With r²SCAN+U, we obtain for tetragonal Ni2O(PO4) in I4_1/amd, No. 141 an atomic volume of 10.4 Å³ per atom.
Calculations on tetragonal Mg4CdTl3 in P4/mmm, No. 123 with r²SCAN yield a formation energy per atom of -0.04 eV per atom.